{"formula": "tetragonal Co1 Mg30 O32 V1", "sg": "No. 123", "xc": "r2SCAN+U", "number of electrons in occupied 3d states per Co atom": 7.2, "occupied Co 3d band center relative to the valence band maximum [eV]": -4.49, "number of electrons in occupied 3d states per V atom": 3.6, "occupied V 3d band center relative to the valence band maximum [eV]": -1.13, "number of electrons in occupied 2p states per O atom": 5.5, "occupied O 2p band center relative to the valence band maximum [eV]": -4.88}
{"formula": "cubic Lu1 Ni7 O12", "sg": "No. 204", "xc": "r2SCAN+U", "N(EF) [per eV per atom]": 0.15}
{"formula": "tetragonal Ag9 Sn1 Zn2", "sg": "No. 123", "xc": "r2SCAN", "reflectivity (450 nm) [%]": 69, "reflectivity (550 nm) [%]": 85, "reflectivity (633 nm) [%]": 88, "reflectivity (650 nm) [%]": 88}
{"formula": "triclinic Ag2 Ba1 F8 Ga1", "sg": "No. 2", "xc": "r2SCAN", "elastic tensor component C45 [GPa]": -1.7, "elastic tensor component C46 [GPa]": 10.9, "elastic tensor component C56 [GPa]": 0.2}